1. NbWS₂Te₂ [Cm], 2D sheet, 1 layer: r2SCAN+D3(BJ)-ATM density of states within about 0.2 eV of the Fermi level 0.601 states/eV per atom
2. Mg-Rh compound Mg₂Rh [I4/mmm], (1 1 0) surface plane, 4.5 Å film: WC density of states within about 0.2 eV of the Fermi level 0.714 states/eV per atom
3. Ta-W-Mo compound Ta₃WMo₂ [Cmmm], (1 0 0) surface plane, 11.5 Å film: PBEsol density of states within about 0.2 eV of the Fermi level 0.802 states/eV per atom
4. Hf-Pd-Ag compound HfPd₂Ag [P4/mmm], (1 1 0) surface plane, 7.2 Å film: HSE12s (remark: doubtful) density of states within about 0.2 eV of the Fermi level 0.385 states/eV per atom
5. Ni5Si2 [Cccm], (110) surface, 10.0 Å film: LDA density of states within about 0.2 eV of the Fermi level 0.699 states/eV per atom
6. calcium iron carbide (CaFeC) [P4/nmm], (1 0 0) surface plane, 12.0 Å film: optB86b-vdW density of states within about 0.2 eV of the Fermi level 0.564 states/eV per atom
7. RuNi2Cu2Al5 [P4/mmm]: PBEsol density of states within about 0.2 eV of the Fermi level 0.318 states/eV per atom
8. hafnium tantalum vanadium carbide (Hf₂Ta₃VC₆) [C2/m], (1 0 0) surface plane, 14.1 Å film: LDA density of states within about 0.2 eV of the Fermi level 0.386 states/eV per atom
9. Ti-W compound Ti₄W [P2₁/m], (0 1 0) surface plane, 6.9 Å film: HISS density of states within about 0.2 eV of the Fermi level 0.774 states/eV per atom
10. Cr-Mn compound Cr₂Mn, (0001)-oriented film, about 12 Å thick ({111} on the underlying cubic axes): MS1 density of states within about 0.2 eV of the Fermi level 0.911 states/eV per atom
11. Co-Pt-Al compound CoPt₂Al₄ [R3̄m], (0001) surface plane, 20.3 Å film: HSE06 (remark: doubtful: the average over energy may be far from the value at the Fermi level itself, and can even change the other way) density of states within about 0.2 eV of the Fermi level 0.129 states/eV per atom
12. Zr-Au-In compound ZrAuIn [P6̄2m]: r2SCAN density of states within about 0.2 eV of the Fermi level 0.450 states/eV per atom
13. La-Pt-Ga compound La₂PtGa [P2₁/m], (0 1 0) surface plane, 8.6 Å film: r2SCAN+SOC density of states within about 0.2 eV of the Fermi level 0.985 states/eV per atom
14. Ta-Au compound TaAu₅ [C2/m]: HISS density of states within about 0.2 eV of the Fermi level 0.364 states/eV per atom
15. CaRu4Sn6 [I-42m], (001) surface, 9.8 Å film: r2SCAN density of states within about 0.2 eV of the Fermi level 0.712 states/eV per atom
16. Hf-Rh-Pd-Al compound Hf₃RhPd₂Al₃ [P6̄2m]: HSE06 density of states within about 0.2 eV of the Fermi level 0.416 states/eV per atom
17. Co-Pt compound Co₂Pt [I4/mmm]: HSE06 density of states within about 0.2 eV of the Fermi level 0.360 states/eV per atom, spin polarisation near the Fermi level -39.71 %, largest spin moment on one atom 2.127 μB
18. lanthanum rhodium germanide (LaRhGe₂) [Cmcm]: r2SCAN+D3(BJ)-ATM density of states within about 0.2 eV of the Fermi level 0.479 states/eV per atom
19. barium manganese phosphide (BaMnP) [P4/nmm]: HSE03 density of states within about 0.2 eV of the Fermi level 0.475 states/eV per atom, spin polarisation near the Fermi level -29.11 %, largest spin moment on one atom 2.444 μB
20. Mn6Co5Pt [Immm], (001) surface, 12.1 Å film: HSE06 (remark: doubtful: the cells may be in different spin or electronic states, so their differences needn't come from the stated change) density of states within about 0.2 eV of the Fermi level 0.284 states/eV per atom, spin polarisation near the Fermi level -19.74 %
21. Ti-Pt-Cu-Al compound Ti₂PtCuAl₂ [P6̄m2], (112̄0) surface plane, 4.3 Å film: PBEsol density of states within about 0.2 eV of the Fermi level 1.383 states/eV per atom
22. V-W-Ru compound VWRu [P4/nmm], (1 0 0) surface plane, 7.6 Å film: MGGAC density of states within about 0.2 eV of the Fermi level 0.894 states/eV per atom
23. Fe5Co2Pt2Ni [P4mm], (110) surface, 7.6 Å film: PBEsol density of states within about 0.2 eV of the Fermi level 0.960 states/eV per atom, largest spin moment on one atom 3.165 μB
24. Zr-Ti-Nb compound ZrTi₂Nb₆ [C2/m], (0 1 0) surface plane, 4.6 Å film: AM05 (remark: doubtful) density of states within about 0.2 eV of the Fermi level 1.410 states/eV per atom